With the study of a defect (r2SCAN, against HSE06's band edges), we obtain for Co$_{Ge}$ in alpha-Ga$_4$GeO$_8$ a mid-gap defect formation energy in the most favourable chemical-potential limit of 1.05 eV.